Computed values

polar o-phase (Pca21) Hf0.5Zr0.5O2 (111) film with 6 layers of metal ions and vacuum on both sides, polar axis c, Hf and Zr in alternate planes, with 1 × (OH⁻ added on the positive face and H⁺ added on the negative face), doped with 1 La for Hf and 1 interstitial H per 45 Å² cell, dopants in the outermost cation layer at the polarization's positive face; r2SCAN+rVV10 (remark: not checked against measurements; sensitive to the arrangement of H); change on doping in the vacuum-level step (polarization's positive face minus polarization's negative face): -0.71 eV